{"compound": "baddeleyite (zirconia)", "system": "complex of Ti on the Zr site and an O vacancy (Ti_Zr–V_O), ground-state configuration in each charge state", "method": "HSE06 hybrid DFT", "remark": "the supercell may bias an open shell's anisotropy; not checked against measurements", "defect level E(+2/+1) − Ev, hydrostatic strain with ΔV/V₀ = -1.5% [eV]": 3.235, "defect level E(+2/+1) − Ev, hydrostatic strain with ΔV/V₀ = +1.5% [eV]": 3.201, "thermodynamic transition level ε(+2/+1) relative to the valence band maximum under -2% biaxial strain in the (001) plane [eV]": 3.361, "thermodynamic transition level ε(+2/+1) relative to the valence band maximum under +2% biaxial strain in the (001) plane [eV]": 3.164, "CTL (+2/+1) referenced to the valence band edge at -1% strain, uniaxial loading along [100] [eV]": 3.237, "CTL (+2/+1) referenced to the valence band edge at +1% strain, uniaxial loading along [100] [eV]": 3.181}
{"compound": "alpha-quartz silica", "system": "complex of C on the O site and S on the O site (C_O–S_O), ground-state configuration in each charge state", "method": "HSE06 hybrid DFT", "remark": "the supercell may bias an open shell's anisotropy; not checked against measurements", "defect level E(+1/0) − Ev, hydrostatic strain with ΔV/V₀ = -1.5% [eV]": 3.552, "defect level E(+1/0) − Ev, hydrostatic strain with ΔV/V₀ = +1.5% [eV]": 3.497, "thermodynamic transition level ε(+1/0) relative to the valence band maximum under -2% biaxial strain in the (001) plane [eV]": 3.613, "thermodynamic transition level ε(+1/0) relative to the valence band maximum under +2% biaxial strain in the (001) plane [eV]": 3.426, "(+1/0) charge transition level above the VBM at -1% strain under uniaxial stress along [100], most favorable defect orientation [eV]": 3.546, "(+1/0) charge transition level above the VBM at +1% strain under uniaxial stress along [100], most favorable defect orientation [eV]": 3.486}
{"compound": "ZnO (zinc oxide)", "system": "complex of Na on the Zn site and Na on the Zn site (Na_Zn–Na_Zn), ground-state configuration in each charge state", "method": "HSE06 hybrid DFT", "remark": "the pair may not be bound; not checked against measurements", "defect level E(-1/-2) − Ev, hydrostatic strain with ΔV/V₀ = -1.5% [eV]": 1.065, "defect level E(-1/-2) − Ev, hydrostatic strain with ΔV/V₀ = +1.5% [eV]": 1.110, "thermodynamic transition level ε(-1/-2) relative to the valence band maximum under -2% biaxial strain in the (001) plane [eV]": 1.044, "thermodynamic transition level ε(-1/-2) relative to the valence band maximum under +2% biaxial strain in the (001) plane [eV]": 1.138, "(-1/-2) charge transition level above the VBM at -1% strain under uniaxial stress along [100], most favorable defect orientation [eV]": 1.063, "(-1/-2) charge transition level above the VBM at +1% strain under uniaxial stress along [100], most favorable defect orientation [eV]": 1.079}
{"compound": "α-alumina", "space_group": "No. 167", "system": "complex of C on the Al site and La on the Al site (C_Al–La_Al), ground-state configuration in each charge state", "method": "HSE06 hybrid DFT", "remark": "the supercell may bias an open shell's anisotropy; its two charges lie on unlike sites or axes; not checked against measurements", "defect level E(+1/0) − Ev, hydrostatic strain with ΔV/V₀ = -1.5% [eV]": 4.516, "defect level E(+1/0) − Ev, hydrostatic strain with ΔV/V₀ = +1.5% [eV]": 4.521, "thermodynamic transition level ε(+1/0) relative to the valence band maximum under -2% biaxial strain in the (001) plane [eV]": 4.883, "thermodynamic transition level ε(+1/0) relative to the valence band maximum under +2% biaxial strain in the (001) plane [eV]": 3.960, "(+1/0) charge transition level above the VBM at -1% strain under uniaxial stress along [100], most favorable defect orientation [eV]": 4.543, "(+1/0) charge transition level above the VBM at +1% strain under uniaxial stress along [100], most favorable defect orientation [eV]": 4.348}
{"compound": "ZnSe (zinc selenide)", "system": "complex of a Se vacancy and H at an interstitial site (V_Se–Hᵢ), ground-state configuration in each charge state", "method": "HSE06 hybrid DFT", "remark": "not checked against measurements", "defect level E(+1/-1) − Ev, hydrostatic strain with ΔV/V₀ = -1.5% [eV]": 2.032, "defect level E(+1/-1) − Ev, hydrostatic strain with ΔV/V₀ = +1.5% [eV]": 2.142, "Ev-referenced +1/-1 charge-state transition energy at -2% biaxial strain in the (001) plane, most favourable orientation [eV]": 1.902, "Ev-referenced +1/-1 charge-state transition energy at +2% biaxial strain in the (001) plane, most favourable orientation [eV]": 2.029, "(+1/-1) charge transition level above the VBM at -1% strain under uniaxial stress along [110], most favorable defect orientation [eV]": 2.031, "(+1/-1) charge transition level above the VBM at +1% strain under uniaxial stress along [110], most favorable defect orientation [eV]": 2.074}
{"compound": "hafnon (hafnium silicate)", "system": "complex of La on the Hf site and a Si antisite on the Hf site (La_Hf–Si_Hf), ground-state configuration in each charge state", "method": "HSE06 hybrid DFT", "remark": "the pair may not be bound; the supercell may bias an open shell's anisotropy; not checked against measurements", "defect level E(-2/-3) − Ev, hydrostatic strain with ΔV/V₀ = -1.5% [eV]": 6.010, "defect level E(-2/-3) − Ev, hydrostatic strain with ΔV/V₀ = +1.5% [eV]": 5.652, "thermodynamic transition level ε(-2/-3) relative to the valence band maximum under +2% biaxial strain in the (001) plane [eV]": 5.647, "(-2/-3) charge transition level above the VBM at -1% strain under uniaxial stress along [100], most favorable defect orientation [eV]": 5.886, "(-2/-3) charge transition level above the VBM at +1% strain under uniaxial stress along [100], most favorable defect orientation [eV]": 5.778}
{"compound": "CuAu-I ordered In₀.₅Ga₀.₅As", "system": "Pt on the Ga site (Pt_Ga), ordered phase of the alloy, minimum-energy defect configuration at each q", "method": "HSE06 hybrid DFT", "remark": "the spin is unsure; not checked against measurements", "defect level E(+1/0) − Ev, hydrostatic strain with ΔV/V₀ = -1.5% [eV]": 0.110, "defect level E(+1/0) − Ev, hydrostatic strain with ΔV/V₀ = +1.5% [eV]": 0.124, "thermodynamic transition level ε(+1/0) relative to the valence band maximum under -2% biaxial strain in the (001) plane [eV]": 0.105, "thermodynamic transition level ε(+1/0) relative to the valence band maximum under +2% biaxial strain in the (001) plane [eV]": 0.101, "defect level E(+1/0) − Ev in the most stable orientation, uniaxially stressed to -1% strain along [100] in the tetragonal setting [eV]": 0.105, "defect level E(+1/0) − Ev in the most stable orientation, uniaxially stressed to +1% strain along [100] in the tetragonal setting [eV]": 0.113}
{"compound": "InP (indium phosphide)", "system": "complex of Sn on the In site and a P vacancy (Sn_In–V_P), ground-state configuration in each charge state", "method": "HSE06 hybrid DFT", "defect level E(+2/0) − Ev, hydrostatic strain with ΔV/V₀ = -1.5% [eV]": 0.718, "defect level E(+2/0) − Ev, hydrostatic strain with ΔV/V₀ = +1.5% [eV]": 0.853, "Ev-referenced +2/0 charge-state transition energy at +2% biaxial strain in the (001) plane, most favourable orientation [eV]": 0.705, "(+2/0) charge transition level above the VBM at -1% strain under uniaxial stress along [110], most favorable defect orientation [eV]": 0.668, "(+2/0) charge transition level above the VBM at +1% strain under uniaxial stress along [110], most favorable defect orientation [eV]": 0.752}